compound & space group & case & functional & remark & result \\
\hline
monoclinic HfO$_{2}$(-111) hydroxylated to 2.3 bridged and 2.3 terminal OH groups/nm² & - & C atom (in C10H24MoN3; bonded to N and 3 C; C-N 1.44 Å, C-C 1.53 to 1.54 Å) of the adsorbed product of the step O-H* + Mo(NtBu)2(NMe2)2 → O-Mo(NtBu)2(NMe2)* + HNMe2, coverage 0.76 × 10¹⁴ cm⁻² & HSE06 ΔSCF on r2SCAN+rVV10 geometries & not checked against measurements; the product may have lower forms & core-level C 1s binding-energy shift (relative to C bonded to N and 3 C in gaseous Mo(NtBu)2(NMe2)2) 0.39 eV \\
clean Pt(111) surface & - & one impact of a neutral 6.8 eV Xe atom, target at 0 K, bombarded at 45° to the normal, line of incidence 1.09 and 1.00 Å from two Pt atoms in the top surface plane, depth zero at the highest host atom, negative on the vacuum side & r2SCAN molecular dynamics & one trajectory, not a mean & PE gain (t = 1.3 fs) -0.06 eV; PE gain (t = 24 fs) -0.10 eV; PE gain (t = 44.4 fs) -0.11 eV; PE gain (t = 64.9 fs) 0.01 eV; PE gain (t = 85.7 fs) 0.44 eV; PE gain (t = 107.9 fs) 2.10 eV \\
gas-phase dissociative ionization e⁻ + PMe2(OtBu) → PMe(OtBu)⁺ + CH3 + 2 e⁻ & - & - & B2GP-PLYP-D3(BJ)//ωB97X-D3(BJ) & not checked against measurements & thermochemical threshold at 0 K 9.67 eV \\
(112)[1-10] symmetric tilt GB of C11b MoSi$_{2}$ with an interstitial O solute & - & one segregated atom for every 0.82 nm² of boundary & GGA-PBEsol & not checked against measurements & change in Griffith work of interfacial separation per solute atom (Rice-Wang, negative if embrittling), solute at the energetically preferred site on either fracture surface -2.89 eV \\
wurtzite AlN with Dy on 8.33% of the cation sites & - & stress-free, one quasi-random Al44Dy4N48 cell, single domain & DFT-LDA & not checked against measurements & piezoelectric stress constant e33 1.81 C/m2; piezoelectric stress constant e31 -0.71 C/m2; piezoelectric stress constant e15 -0.37 C/m2; clamped-film piezoelectric coefficient e$_{31}$,f -1.40 C/m2 \\
amorphous indium-zinc oxide (2:1 In:Zn) & - & In atom (bonded to 5 O; 3.94 Å from the defect) at an O vacancy holding one H (charge -1; as H on metal; the missing O was bonded to 3 In and 1 Zn; nearest metals Zn at 1.8 Å, In at 1.8 Å, In at 2.2 Å, Zn at 2.9 Å and In at 3.2 Å) & HSE06 on r2SCAN geometries & such values missed their lab check, which had only other elements; a learned potential made the glass; it may ionize in a larger cell; metals trap two of the electrons, and in HSE06 such forms are almost never as stable as charge +1 & QCC C_Q for In-115 342 MHz \\
orthorhombic rhodium monosilicide & #62 & N interstitial & r²SCAN & not checked against measurements & formation energy above that of the most favorable N site, at the Rh-rich extreme where the formation energy of a native defect falls to zero 0.61 eV; formation energy above that of the most favorable N site, at the Si-rich extreme where the formation energy of a native defect falls to zero 1.57 eV; ΔE$_{f}$ relative to the most stable N site (midpoint chemical potentials) 0.02 eV \\
Pca2_1 Hf$_{0.5}$Zr$_{0.5}$O$_{2}$ (011) slab in vacuum (8 cation layers) & - & c is the polar axis, cation planes alternate between Hf and Zr, added ion pairs (H⁺ on the negative surface, OH⁻ on the positive), 3 per 1×2 cell of 75 Å² & r2SCAN+rVV10 & not checked against measurements; it may have no barrier to the lower form; only metastable & interlayer relaxation between cation layers 7 and 8 relative to the bulk (numbered from the positive polar surface) -5.7 % \\
Cu$_{2}$O(100) with a bridging OH density of 5.6 nm⁻², as a model of the native oxide on Cu & - & reaction O-H* + Ru(tmm)(CO)3 → O-Ru(CO)3(tmm·H)* (Ru(tmm)(CO)3 = tricarbonyl(trimethylenemethane)ruthenium) at a full inhibitor layer of acetylacetone (enol) (bound by Hacac + OH* → C5H7O2* + H2O; 2.8 per nm²), 1.43 nm² periodic slab model & HSE06-D3(BJ)//r2SCAN+rVV10 & not checked against measurements & final-state energy with products adsorbed, relative to reactants at infinite separation 2.25 eV \\
CHCHCHCHC* + O* -> CCHCHCHC* + OH* on Ir (211) & - & - & rev-vdW-DF2 & the barrier may be far too high, as the path may not begin at the reactant's lowest pose & C–H distance in the transition state, breaking bond 1.40 Å; forming H-O bond distance at the TS 1.24 Å; ν‡ (magnitude of the imaginary frequency, fixed slab) 1580 cm-1; net atomic Bader charges summed over the adsorbate in the transition state -1.17 e; zero-point energy correction to the forward activation energy -0.14 eV \\
La-doped wurtzite Al$_{0.67}$Sc$_{0.33}$N with La on 16.7% of cation sites & - & (0001)-oriented film at +2% epitaxial strain, biaxial, one Al$_{24}$Sc$_{16}$La$_{8}$N$_{48}$ special quasirandom structure, uniform switching through the hexagonal layered (h-BN-type) phase & DFT-LDA & the same calculation in r2SCAN+rVV10 missed its lab check; real films switch at far lower fields & ideal coercive field from the steepest point of the switching energy profile, forward 15.9 MV/cm; theoretical intrinsic coercivity from the steepest slope of the polarization-reversal path, backward 20.1 MV/cm \\
the aqueous reaction H2O + Zr(OH)3(OHf(OH)3) → Hf(OH)4 + Zr(OH)4 & - & undissociated molecules at 1 mol/L in pure water, no explicit solvent & DLPNO-CCSD(T)/CBS//B3LYP-D4 plus ωB97M-V/SMD solvation & checked against only a few measurements & ΔG$_{rxn}$ at 25 °C 12.4 kJ mol⁻¹ \\
the Σ43 (335)[1-10] symmetric tilt grain boundary in rock-salt TiN & - & - & GGA-PBEsol & not checked against measurements & W$_{sep}$ 3.94 J m-2 \\
the reaction SiN(CH3)2* → N(CH3)2* + Si* on Mo(111) & - & - & r2SCAN+rVV10//rev-vdW-DF2 & not checked against measurements & reaction energy at infinite separation of the adsorbed species -0.52 eV \\
amorphous indium-gallium oxide (1:2 In:Ga) & - & In atom (with a share of the trapped electrons; neighbours O at 2.11, 2.14 and 2.20 Å; nearest metal Ga at 2.69 Å; 3.51 Å from the defect) at interstitial H (charge -1; as a hydroxyl; nearest metals Ga at 2.5 Å, In at 2.6 Å, Ga at 2.6 Å, In at 2.8 Å and Ga at 2.9 Å) & HSE06 on r2SCAN geometries & such values missed their lab check, which had only other elements; a learned potential made the glass; metals trap two of the electrons, and in HSE06 such forms are almost never as stable as charge +1; includes a lasting rearrangement of the glass & QCC C_Q for In-115 -353 MHz; η$_{Q}$ 0.40 \\
Si–N bond rupture upon H$_{3}$PO$_{4}$ attack on the silicon nitride model compound SiF$_{3}$-N(SiH$_{3}$)$_{2}$ in aqueous media & - & associative pathway, 3 additional explicit waters, etchant concentration 1 mol/L & DLPNO-CCSD(T)/CBS//B3LYP-D4 plus ωB97M-V/SMD solvation & this method missed its lab check & Gibbs energy change ΔG for forming the prereaction complex from the separated reactants at 25 °C 38.2 kJ mol⁻¹; ΔG of TS1 for Si-O bond formation at 25 °C with respect to the separate reactants 40.5 kJ mol⁻¹; G(first intermediate, adduct) − G(separated reactants) at 25 °C 29.4 kJ mol⁻¹; Gibbs free energy of the second transition state (H transfer) relative to the separated reactants at 25 °C 60.4 kJ mol⁻¹; ΔG of the second intermediate vs. separated reactants (adduct, 25 °C) 25.1 kJ mol⁻¹; Gibbs free energy of TS3 (Si-N bond cleavage) relative to the separated reactants at 25 °C 38.6 kJ mol⁻¹ \\
monoclinic indium gallium zinc oxide & #10 & W–vacancy defect pair (W$_\text{In}$–V$_\text{In}$), ordered cation distribution, stable (not metastable) configuration for each charge state & HSE & the supercell may bias an open shell's anisotropy; not checked against measurements & defect level E(0/-1) − E$_{v}$, hydrostatic strain with ΔV/V₀ = -1.5% 2.912 eV; thermodynamic transition level ε(0/-1) relative to the valence band maximum under -2% biaxial strain in the (001) plane 3.145 eV; thermodynamic transition level ε(0/-1) relative to the valence band maximum, uniaxial stress along [100] giving -1% strain 2.984 eV; thermodynamic transition level ε(0/-1) relative to the valence band maximum, uniaxial stress along [100] giving +1% strain 2.935 eV \\
polar orthorhombic (Pca21) HfO2 with Ce on 12.5% of the cation sites & - & stress-free, one quasi-random Hf28Ce4O64 cell, single domain, axis 1 the long one and 3 along the polarization as counted from fluorite & HSE & not checked against measurements & stiffness coefficient C11 346 GPa; stiffness coefficient C22 407 GPa; stiffness coefficient C33 401 GPa; stiffness coefficient C23 138 GPa; stiffness coefficient C13 107 GPa; stiffness coefficient C12 139 GPa \\
short-circuited W(110)/Pca2_1-Hf$_{0.5}$Zr$_{0.5}$O$_{2}$(001)/W(110) heterostructure & - & 8 cation planes thick, ordered alloy, bcc W strained to fit the film, abrupt single-domain model, polarization counted from cubic fluorite, with 1 O removed for each outermost cation at its top interface, polarized toward the top interface & LDA on r2SCAN+rVV10 geometries & the same calculation in HSE06 missed its lab check & electron injection barrier at the electrode from which the polarization points away 1.10 eV; φ$_{Bn}$ at the interface where P points from the film into the electrode 0.35 eV; p-type Schottky barrier with polarisation pointing away from the interface 2.86 eV; p-type Schottky barrier with polarisation pointing towards the interface 3.61 eV \\
reaction WCl6(g) + 5 SiH3CH3(g) → WSi2(s) + 3 SiCl2(g) + 15/2 H2(g) + 5 CH3(g) & - & - & ωB97M-V with measured sublimation enthalpies and rev-vdW-DF2's formation energy of the solid & this method missed its lab check & reaction enthalpy ΔH at T = 298 K 8.50 eV \\
gaseous GeH3(SiH3) & - & name: (silyl)germane & ωB97X-D3(BJ) & - & distance from central Ge to ligand H 1.535 Å; R_Ge–Si 2.365 Å; H-Ge-H bond angle 108 deg; θ(H–Ge–Si) 111 deg \\
bare W(110) surface & - & ordered monolayer of the carboxylic acid C13H26O2 (R-COOH → RCOO* + ½ H2, R = dodecyl), 2-molecule cell, 4.04 molecules/nm² & r2SCAN+rVV10 on rev-vdW-DF2 geometries & this kind of calculation missed its lab check; such changes were mostly too negative & ΔWF upon coating -2.23 eV \\
reaction Ru(tmm)* + O* → Ru* + CH2C(CH2)CH2O* on Ru(10-11) & - & tmm: trimethylenemethane & harmonic transition-state theory on rev-vdW-DF2 & this method missed its lab check on barriers; the saddle is only one stage's, and another may be higher; DFT didn't follow the whole path & log10 k$_{fwd}$ (s⁻¹ per site, unit coverages) at 200 °C -9.7; log10 k$_{fwd}$ (s⁻¹ per site, unit coverages) at 300 °C -5.7; log10 k$_{fwd}$ (s⁻¹ per site, unit coverages) at 400 °C -2.8; log10 of the reverse rate coefficient in s⁻¹ per surface site at 300 °C, for unit coverages of the reacting species 3.6 \\
charge-compensated Ni-doped tetragonal Hf$_{0.5}$Zr$_{0.5}$O$_{2}$ (P42/nmc) with Ni on 9.38% of cation sites and vacancies on 4.69% of O sites & - & σ = 0, single SQS configuration, Zr$_{15}$Hf$_{14}$Ni$_{3}$O$_{61}$ & HSE06 on r2SCAN+rVV10 geometries & not checked against measurements; the tetragonal cell is distorted, and is tetragonal only on average & offset of the highest occupied level from that of the polar Pca2_1 phase, aligned at the anions -0.01 eV; conduction-band offset relative to the polar Pca21 phase (anion-aligned) 0.83 eV \\
amorphous In-Ga-Zn-O (In:Ga:Zn = 3:1:1) & - & Zn atom (neighbours O at 1.91, 1.94 and 2.01 Å; H at 1.70 Å; nearest metal Zn at 2.97 Å; 1.7 Å from the defect) at interstitial H (charge -1; as H on metal; nearest metals Zn at 1.7 Å, In at 1.9 Å, Zn at 2.3 Å, In at 2.7 Å and In at 3.3 Å) & LAK on r2SCAN geometries & such values missed their lab check; a learned potential made the glass; usually not the lowest form at this charge; includes a lasting rearrangement of the glass & ⁶⁷Zn quadrupolar coupling constant C_Q -20.9 MHz; η$_{Q}$ 0.84 \\
diamond-cubic germanium & #227 & Li substitutional, defect conc. 1E20/cm3, q = -1, 2 unpaired e⁻, excl. free-carrier scattering & HSE06 (partly with r2SCAN force constants) + T-matrix and Boltzmann transport & the same calculation in r2SCAN missed its lab check on dopants that give free carriers; leaves out scattering by the defect's spin or reorientation; rough, as its electronic state depends on the k-points; rough, as an atom is too loosely held to be harmonic & mean phonon-defect scattering rate τ⁻¹ at a frequency of 0.5 THz 0.32 ns⁻¹; mean phonon-defect scattering rate τ⁻¹ at a frequency of 1 THz 25 ns⁻¹; mean phonon-defect scattering rate τ⁻¹ at a frequency of 1.5 THz 60 ns⁻¹; mean phonon-defect scattering rate τ⁻¹ at a frequency of 2 THz 110 ns⁻¹; mean phonon-defect scattering rate τ⁻¹ at a frequency of 3 THz 85 ns⁻¹; mean phonon-defect scattering rate τ⁻¹ at a frequency of 4 THz 130 ns⁻¹ \\
wurtzite Al0.67Sc0.33N with Ti on 6.25% of the cation sites and compensating vacancies on 2.08% of the cation sites & - & stress-free, one quasi-random Al28Sc16Ti3N48 cell & DFT-LDA & - & ε$_{⊥}$(0) relative to c at fixed strain 10.61; static relative permittivity ε$_{r}$ along c at constant strain 19.39 \\
formation of trigonal bipyramidal [ZrBr(OH)$_{3}$(H$_{2}$O)] (singlet) from distorted octahedral [ZrBr(OH)$_{3}$(H$_{2}$O)$_{2}$] (singlet) in water & - & any H2O consumed or released counted as liquid water & r2SCAN-D4/SMD//B3LYP-D4 with no outer waters & not checked against measurements & standard ΔG at 25 °C 26.2 kJ mol⁻¹ \\
substitutional Ru on the Al site at the Σ5(310)[001] symmetric tilt grain boundary of CsCl-type NiAl & - & solute coverage 1.29 atoms/nm² & PBEsol + Landauer transport & the same calculation in r2SCAN missed its lab check on pure metals' clean boundaries; may not be converged & increase in resistance-area product over the clean boundary 0.176 fΩ m²; AR 0.732 fΩ m²; average electron reflection coefficient 42.4 %; G/A (Landauer) 0.5790 ×10¹⁵ S/m² \\
gaseous WCp2H⁺ & - & cation of: bis(cyclopentadienyl)hydridotungsten & ωB97M-V//ωB97X-D3(BJ) & - & GS spin multiplicity 3 \\
aluminium nitride & #186 & ordered alloy with cadmium at a site fraction x = 1/8 on the aluminum sublattice, wurtzite, charge-neutral Al$_{7}$CdN$_{8}$ supercell, space group P3m1, uniaxial tension along [0001], other stress components relaxed & r²SCAN & - & σ$_{true}$ (tension, ε = 1%) 2.64 GPa; σ$_{true}$ (tension, ε = 2.5%) 6.61 GPa; σ$_{true}$ (tension, ε = 5%) 14.3 GPa; σ$_{true}$ (tension, ε = 7.5%) 22.2 GPa; σ$_{true}$ (tension, ε = 10%) 29.0 GPa; σ$_{true}$ (tension, ε = 12.5%) 33.4 GPa \\
beta-trisilicon tetranitride & - & C interstitial, net spin moment: 1 μB for charge +1, 2 μB for charge 0, metastable defect configuration for charge 0 & DD-r2SCAN & - & mass-weighted structural difference ΔQ = (Σ m$_{i}$ ΔR_i²)^½ between charge states +1 and 0 3.62 amu^½ Å; largest shift in atomic position between the relaxed +1 and 0 charge states 0.60 Å \\